DFT results

* C4H4Al2Br6N2 (P21/c): r2SCAN+rVV10 hole band mass in a direction inclined at 5° to [001] 2.8 m0, effective mass of holes in the b direction 6.5 m0, effective hole mass along a direction tilted 5° from the normal to the b–c plane 7.7 m0
* LiB5O7(OH)2 (P21/c): hybrid DFT (HSE06) calculated energy band gap 7.97 eV